First-principles data

Calculations on holes in Ba2Cu2ZrS5 in C2/m with r2SCAN with spin–orbit coupling (remark: The undoped crystal's own electrons and holes change the coefficient by 10 μV/K or more up to 10¹⁹ per cm³ at 600 K and up to 10²⁰ at 900 K, and the second set's often at heavier doping and lower temperature too. Those values, of which some even have their sign reversed, hang on the gap, and on giving electrons and holes the same relaxation time. r2SCAN usually makes a gap too narrow. HSE06 gives these bands a gap of 0.95 eV) yield a (S²σ/τ)_max at T = 300 K of 7.3 ×10¹⁰ W/(m K² s), a (S²σ/τ)_max at T = 600 K of 20 ×10¹⁰ W/(m K² s) and a (S²σ/τ)_max at T = 900 K of 32 ×10¹⁰ W/(m K² s).
With HSE06 with spin–orbit coupling, we obtain for holes in WSeS in P-6m2 a (S²σ/τ)_max at T = 300 K of 4.3 ×10¹⁰ W/(m K² s), a (S²σ/τ)_max at T = 600 K of 10 ×10¹⁰ W/(m K² s) and a (S²σ/τ)_max at T = 900 K of 18 ×10¹⁰ W/(m K² s).
Calculations on electron carriers in BaZnOTe in P6_3mc with HSE06 with spin–orbit coupling yield a maximum S²σ/τ at 300 K for abs(S) ≥ 100 μV/K of 5.6 ×10¹⁰ W/(m K² s) and a maximum S²σ/τ at 600 K for abs(S) ≥ 100 μV/K of 34 ×10¹⁰ W/(m K² s).
With HSE06 with spin–orbit coupling, we obtain for p-type conduction in wurtz-stannite Ag2CdSnS4 a maximum S²σ/τ at 300 K for abs(S) ≥ 100 μV/K of 4.9 ×10¹⁰ W/(m K² s).
With HSE06 with spin–orbit coupling, we obtain for p-type conduction in HfTiSe4 in P2/m a (S²σ/τ)_max at T = 300 K of 5.4 ×10¹⁰ W/(m K² s), a (S²σ/τ)_max at T = 600 K of 17 ×10¹⁰ W/(m K² s) and a (S²σ/τ)_max at T = 900 K of 31 ×10¹⁰ W/(m K² s).
Calculations on electrons in α-ZnP2O6 in C2/c with r2SCAN with spin–orbit coupling yield a (S²σ/τ)_max at T = 300 K of 2.9 ×10¹⁰ W/(m K² s), a (S²σ/τ)_max at T = 600 K of 7.9 ×10¹⁰ W/(m K² s) and a (S²σ/τ)_max at T = 900 K of 14 ×10¹⁰ W/(m K² s).
Calculations on electron carriers in Ca3HfZr2N6 in C2/m with r2SCAN with spin–orbit coupling (remark: The undoped crystal's own electrons and holes change the coefficient by 10 μV/K or more up to 10¹⁸ per cm³ at 900 K, and the second set's often at heavier doping and lower temperature too. Those values hang on the gap, and on giving electrons and holes the same relaxation time. r2SCAN usually makes a gap too narrow. HSE06 gives these bands a gap of 1.38 eV) yield a (S²σ/τ)_max at T = 300 K of 10 ×10¹⁰ W/(m K² s), a (S²σ/τ)_max at T = 600 K of 28 ×10¹⁰ W/(m K² s) and a (S²σ/τ)_max at T = 900 K of 51 ×10¹⁰ W/(m K² s).
Calculations on electron carriers in BaSrZr2O6 in Cmmm with r2SCAN with spin–orbit coupling yield a maximum S²σ/τ at 300 K for abs(S) ≥ 100 μV/K of 8.2 ×10¹⁰ W/(m K² s) and a maximum S²σ/τ at 600 K for abs(S) ≥ 100 μV/K of 30 ×10¹⁰ W/(m K² s).